Formula & Space group & System & Theory & Result \\
\hline
cubic Laves phase lanthanum dialuminide & - & tin substitutional on aluminum (Sn_{Al}), substitution level 1/32 & r2SCAN+SOC & density of states within about 0.4 eV of the Fermi energy 0.507 states/eV per atom \\
Al2 Mo1 W5 & P4̄m2 & - & DFT-PBEsol & density of states within about 0.4 eV of the Fermi energy 0.407 states/eV per atom; arithmetic mean of the Voigt and Reuss shear moduli 147.1 GPa; polycrystalline Young's modulus (Hill) 371.8 GPa; elastic modulus C11 527.2 GPa; elastic modulus C12 127.9 GPa; elastic modulus C13 135.7 GPa \\
Co1 La2 Mg1 Y1 & P4/mmm & - & HISS & density of states within about 0.4 eV of the Fermi energy 0.943 states/eV per atom \\
SrPtCuGa2 & Cmme & - & DFT-PBEsol & density of states within about 0.4 eV of the Fermi energy 0.468 states/eV per atom \\
B1 Mg2 & P3̄m1 & - & rev-vdW-DF2 & density of states within about 0.4 eV of the Fermi energy 0.274 states/eV per atom \\
Cu1 Ni1 Ti4 & P4/mmm & zinc substitutional on nickel (Zn_{Ni}), substitution level 1/4 & HISS & density of states within about 0.4 eV of the Fermi energy 0.457 states/eV per atom \\
La8 Pd1 Sn2 & C2/m & - & DFT-PBEsol & density of states within about 0.4 eV of the Fermi energy 1.174 states/eV per atom; arithmetic mean of the Voigt and Reuss shear moduli 13.15 GPa; polycrystalline Young's modulus (Hill) 35.95 GPa; Voigt-Reuss-Hill Poisson ratio ν_VRH 0.367; longitudinal sound speed in the polycrystalline material 2.940 km s⁻¹; vt (polycrystal) 1.348 km s⁻¹ \\
Sc3ZnC & Cmcm & - & r2SCAN+rVV10 & density of states within about 0.4 eV of the Fermi energy 0.900 states/eV per atom \\
C4 Mo3 N2 Ta3 & P2 & - & r2SCAN+SOC & density of states within about 0.4 eV of the Fermi energy 0.329 states/eV per atom; enthalpy of mixing ΔH_mix from the Pmm2 end members TaMoN₂ and TaMoC₂ -117.8 meV/atom \\
Ba2 Mg1 Pd4 Sb3 & P4̄m2 & - & vdW-DF2 & density of states within about 0.4 eV of the Fermi energy 0.479 states/eV per atom \\
Pt1 Zn3 & I4/mmm & silver substitutional on platinum (Ag_{Pt}), substitution level 1/9 & DFT-HSE06 & density of states within about 0.4 eV of the Fermi energy 0.176 states/eV per atom \\
TiRhAl5 & P4/mmm & Ir substituting for Rh, 1 in 4 & DFT-PBEsol & density of states within about 0.4 eV of the Fermi energy 0.413 states/eV per atom \\